First-principles data

MgZn2O3, (10-10) film, about 10 Å thick ({211} on the underlying cubic axes) by DFT-PBEsol (remark: doubtful) => work function 5.22 eV
Y3ScAg2 (space group P4/mmm), (110) surface plane, 7.5 Å thick film by mBEEF => work function 3.17 eV
Mg4IrCu2 (space group R-3m), (0001) surface plane, 21.1 Å thick film by DFT-HSE06 => work function 3.40 eV
La3CrAl3Ge2 (space group P-62m), (10-10) surface plane, 6.2 Å thick film by DFT-HSE06 => work function 2.72 eV
LaTi2Rh2 (space group I4/mmm), (100) surface plane, 6.4 Å thick film by r2SCAN+D3(BJ)-ATM+SOC => work function 3.64 eV
RhCu4Zn5 (space group P4/mmm), (101) surface plane, 5.8 Å thick film by DFT-r2SCAN => work function 4.24 eV
Hf3Si, (111) slab, ~7 Å thick, outermost Hf replaced by Nb by DFT (LDA) => work function 4.81 eV
SrHfPt (space group P4/nmm), (100) surface, 9.3 Å film by r2SCAN+SOC => work function 3.08 eV
epsilon1-Cu3Ge (space group Pmmn), (100) surface, 8.3 Å film by DFT-r2SCAN => work function 4.76 eV; vs experimental value: Cu3Ge (Pmmn): work function = 4.47 eV (epitaxial film on sapphire, average value, Kelvin probe force microscopy)
Co2ZnAl3 (space group P4/mmm), (110) surface plane, 4.0 Å thick film by r2SCAN+rVV10 => work function 4.72 eV
CoB (space group I41/amd), (110) surface, 6.2 Å film by r2SCAN+rVV10 => work function 5.36 eV
SrIr2As2 (space group I4/mmm), (100) surface plane, 8.1 Å thick film by DFT-HSE06 => work function 3.91 eV